DFT results

- Al1 Cu1 Mg2 Te4 [#121]: ensemble Monte Carlo (on r2SCAN's valleys corrected by HSE06) drop in electron drift velocity from its peak to its value at twice the peak field 13 %, electron peak velocity v_peak 1.03 10⁷ cm/s, electric field to reach 90% of the maximum electron drift velocity 19 kV/cm, μ_e along the field (Monte Carlo) 770 cm²/(V s), mean electron energy ⟨E⟩ (F = 20 kV/cm) 0.086 eV, electron v_avg from x = 0 to 50 nm under an applied field of 20 kV/cm 0.87 10⁷ cm/s
- Cu2 S3 Se1 Si1 Zn1 [#8]: r²SCAN (remark: with a line 96% as strong at 490 cm⁻¹) position of the strongest infrared absorption line 464 cm⁻¹
- La3HfSb5 [P63/mcm], (21-30) surface: r²SCAN workfunction 3.41 eV
- K2 Te3 Zr1 [#14]: strained cells' levels (r2SCAN, without spin-orbit coupling) CBM deformation potential E_def 1.6 eV
- NiAsO3 [P1]: r2SCAN+U net magnetic moment μ 0.00 μ_B/atom
- Ag1 Sn2 Te3 [#71]: r2SCAN+rVV10 atomic volume 28.6 Å³ per atom
- Au1 K1 Se1 [#63]: r2SCAN+rVV10 lattice thermal conductivity along the most conductive direction at 300 K (BTE, r2SCAN) 1.57 W m-1 K-1, increase in lattice thermal conductivity on isotopic purification at 300 K (dispersion-corrected r2SCAN) 0.5 %
- GaVO3 [R-3]: r2SCAN+U shear modulus 89 GPa, Young's modulus (Y) 237 GPa
- Ga4 O8 Si1 [#12]: Boltzmann equation in r2SCAN off-diagonal share of the lattice thermal conductivity at 300 K from r2SCAN Boltzmann transport 4.25 %, κ_L,max/κ_L,min at 300 K (r2SCAN, BTE) 2.18, κ_lat along the lowest-conductivity axis (T = 300 K, BTE, r²SCAN) 7.47 W m-1 K-1, mean relative phonon linewidth at 300 K (BTE, r2SCAN) 2.37 %, r²SCAN-calculated mean κ_ph at 300 K 11.31 W m-1 K-1
- Ge2 Na4 S6 Sn1 [#5], (10-1) face: r²SCAN surface energy γ 0.36 J m⁻²
- Al3 Nb12 Ta1 [#47]: the Boltzmann equation for a metal (on r2SCAN's electron-phonon coupling, with PBEsol's spin-orbit correction) conduction-electron mean free path at 300 K calculated with r2SCAN plus any correction for spin-orbit interaction 1.0 nm, phonon-limited electrical resistivity at 300 K 173.40 micro-ohm cm, electrical resistivity of a square nanowire 8 nm wide at 300 K (r2SCAN, with any SOC correction) 170.6 micro-ohm cm, Drude momentum relaxation time of electrons at 300 K in r2SCAN, with any spin-orbit coupling correction included 3.4 fs, resistivity anisotropy ρ_max/ρ_min (r2SCAN, with any spin-orbit correction) 1.16, lowest principal value of ρ_e-ph at 300 K from r2SCAN with any correction for spin-orbit interaction 160.56 micro-ohm cm
- Pd2 Sr1 Zn2 [#139]: r²SCAN atomic volume 19.7 Å³ per atom